DFT results

At the r2SCAN level, a neutral Rh vacancy (VRh) (site 3 of 3) in cubic Rh5 Sr8 (Pm3̄m, #221) (26-atom cell) shows a density of states within about 0.4 eV of the Fermi energy of 0.630 states/eV per atom.
At the MACE-MPA-0 (machine-learned potential) level, orthorhombic Ge1 La3 S2 (Immm, #71) shows an arithmetic mean of the Voigt and Reuss shear moduli of 36.11 GPa, a Young's modulus (Voigt–Reuss–Hill average) of 91.83 GPa, an isotropic Poisson ratio (VRH) of 0.272, a longitudinal sound speed in the polycrystalline material of 4.531 km/s, a polycrystalline transverse sound velocity of 2.537 km/s and a Debye temperature from elastic wave velocities of 279.2 K.
According to r2SCAN, Zr2CoNiSi2 (Pmc21) has a density of states within about 0.4 eV of the Fermi energy of 0.617 states/eV per atom and a ZrCoSi–ZrNiSi mixing energy (Pnma endmembers as reference) of 9.895 meV/atom.
At the HSE06 level, triclinic Ag5 Nb2 S8 Zn1 (P1, #1) (close pair) (remark: doubtful: the cells may be in different spin or electronic states, so their differences needn't come from the stated change) shows a computed largest Eg near the Fermi energy of 1.192 eV, a computed energy gap between occupied and unoccupied states of 0.881 eV, a largest atomic spin magnetic moment of 0.557 μB and a pairwise interaction energy ΔE_int (positive = repulsive) of -0.028 eV.
According to PBEsol, TiNi2Si2 (P4/nmm) has a lowest Γ-point phonon frequency excluding acoustic modes (imaginary reported as negative) of 99.89 cm^-1.
At the PBEsol level, the (10-10) surface of KAg2 (P63/mmc) (5.0 Å film) shows a surface formation energy of 0.37 J/m2.
At the r2SCAN level, triclinic Cd1 Hg1 Mg2 Se2 Te2 (P1, #1) shows a hole eff. mass (directional harmonic avg.) of 0.337 m_0, an arithmetic mean of the Voigt and Reuss shear moduli of 14.86 GPa, a Young's modulus (Voigt–Reuss–Hill average) of 40.05 GPa, a Mg₂CdHgTe₄–Mg₂CdHgSe₄ mixing energy (I4̄ endmembers as reference) of 7.303 meV/atom, an isotropic Poisson ratio (VRH) of 0.348 and a longitudinal sound speed in the polycrystalline material of 3.499 km/s.
At the MACE-MPA-0 (machine-learned potential) level, a substitutional Zn impurity at the Ga site (ZnGa) (site 2 of 2) in tetragonal Ag1 Ga2 Se4 (I4̄, #82) (1 in 10) shows a ΔE_sub of 1.00 eV.
According to HSE06, the (101̄1) trigonal Al1 Cu4 surface (P3̄m1, #164) (9.0 Å film) has a computed energy gap of 0.00 eV.
According to HSEsol, BaSr2AlO4F (I4/mcm) has a computed largest Eg near the Fermi energy of 6.206 eV and a computed energy gap between occupied and unoccupied states of 6.206 eV.
At the HSE06 level, the (110) orthorhombic O1 Si1 Ti3 surface (Cmcm, #63) (11.9 Å film) shows an E_vac − EF of 3.58 eV.
At the PET-OMat-S (machine-learned potential) level, triclinic Cu13 Ni2 (P1̄, #2) shows a formation enthalpy of 0.00 eV per atom.
At the EAM (force field) level, FeCo4Al5 (P4/mmm) shows an arithmetic mean of the Voigt and Reuss shear moduli of 33.84 GPa, a Young's modulus (Voigt–Reuss–Hill average) of 93.21 GPa, an elastic constant C11 of 141.4 GPa, an elastic constant C12 of 119.8 GPa, an elastic constant C13 of 119.4 GPa and an elastic constant C33 of 137.6 GPa.
According to HISS+SOC, the (100) tetragonal zircon bismuth orthovanadate surface (3.7 Å film) has an electron affinity (EA) of 3.88 eV.
At the r2SCAN level, the (101) tetragonal ordered NbW₀.₂Mo₀.₈ surface (P4/mmm, #123) (6.3 Å film) shows a mean distance to the closest neighbouring atom of 2.622 Å, a film thickness measured between the outermost atomic centers of 5.487 Å and a minimum atomic pair distance r_min of 2.569 Å.
According to r2SCAN, a substitutional Pd impurity at the Pt site (PdPt) (site 2 of 3) in monoclinic Co1 Pt3 Si4 Ti4 (Pm, #6) (1 in 6) has a unit cell dimension a of 6.290 Å, a cell length b of 3.746 Å, a lattice parameter c of 7.258 Å, a mean distance between the dopant and its 4 nearest neighbours of 2.376 Å and a relative change in mean atomic volume of -0.072 %.
According to LDA, the (100) surface of YAsO (Imm2) (9.8 Å film) (remark: doubtful: the cell's symmetry or starting geometry may have kept it from a lower structure) has a surface formation energy of 1.18 J/m2.
At the PBEsol level, the (112̄0) O3-sodium cobalt oxide surface (R3̄m, #166) (8.7 Å film) (remark: doubtful: the gap is so narrow that the bands may be crossed or inverted) shows a computed energy gap of 0.09 eV.
At the r2SCAN+rVV10 level, W substituting for Zr in Sc3Zr3FeBi2 (P-62m) (16.7% W) (remark: doubtful: the cells may differ in a second way, such as a distortion that only some of them made, so their differences needn't come from the stated change) shows a density of states within about 0.4 eV of the Fermi energy of 0.873 states/eV per atom.
At the HISS+SOC level, the (100) surface of Pb2HgS3 (C2/m) (18.0 Å film) shows a computed energy gap of 1.35 eV.
At the r2SCAN level, Cd substituting for In in Ca3Pt8In (R3m) (1 in 4) shows a density of states within about 0.4 eV of the Fermi energy of 0.450 states/eV per atom.
According to PBEsol, BaSr5Au4Zn4As8 (C2/m) has a Ba–neighbour distance averaged over the 12 closest atoms of 3.381 Å and a Sr–neighbour distance averaged over the 12 closest atoms of 3.343 Å.
According to WC, a substitutional Cs impurity at the K site (CsK) (next to 7 K and 4 P) in hexagonal Au1 K5 P2 (P6₃/mmc, #194) (1 in 30) (remark: doubtful: it includes the strain energy of another functional's geometry) has a ΔE_sub of -0.06 eV.
According to AM05, the (100) tetragonal Ca1 Ga3 Mg1 surface (I4̄m2, #119) (6.3 Å film) (remark: doubtful: it includes the strain energy of another functional's geometry) has a surface formation energy of 1.03 J/m2.
According to PET-OMAD-S (machine-learned potential), the (0001) surface of D024 ZrPd3 (P63/mmc) (11.5 Å film) has a surface formation energy of 1.71 J/m2.
According to PET-OMat-S+D3(BJ) (machine-learned potential), trigonal Ag1 Pt2 S3 (P3̄m1, #164) has an elastic constant C44 of 22.99 GPa, a highest phonon frequency at q = 0 for the cell used in the calculation of 351.9 cm^-1, an isotropic Poisson ratio (VRH) of 0.342, a longitudinal sound speed in the polycrystalline material of 3.571 km/s, a polycrystalline transverse sound velocity of 1.748 km/s and a Debye temperature from elastic wave velocities of 223.5 K.
According to BEEF-vdW, tetragonal Cu2 Ga12 La1 Sr1 (I4/mmm, #139) (remark: doubtful: it includes the strain energy of another functional's geometry) has a formation enthalpy of -0.31 eV per atom.
According to HSE06, a substitutional Mn impurity at the vanadium site (Mn_{V}) (site 1 of 3) in orthorhombic Rh4 Ru1 V3 (Amm2, #38) (1 in 12) (remark: doubtful: the cells may be in different spin or electronic states, so their differences needn't come from the stated change) has a density of states within about 0.4 eV of the Fermi energy of 0.477 states/eV per atom and a net spin magnetic moment per cell of 16.62 μB.
According to PET-OMat-S (machine-learned potential), the (11-20) surface of La2NiCuO6 (R-3) (5.4 Å film) has a surface formation energy of 0.70 J/m2.
According to PET-OMat-S (machine-learned potential), a substitutional Ge impurity at the Si site (GeSi) (site 2 of 2) in tetragonal Pt2 Si2 Ti1 Zr1 (P4̄m2, #115) (1 in 8) has a ΔE_sub of 0.06 eV.
At the PBEsol+DMFT level, orthorhombic Fe1 Pt1 (Pmma, #51) shows a computed energy gap of 0.00 eV. In the lab, Fe1 Pt1 (P4/mmm) shows a band gap of 0 eV (metallic, no gap).
According to PBEsol, the (010) alpha-copper(II) pyrovanadate surface (15.2 Å film) (remark: not the ground state) has an E_vac − EF of 6.45 eV.